Calculated properties

* BaPI (space group Cc): PBEsol calculated bandgap energy 0.18 eV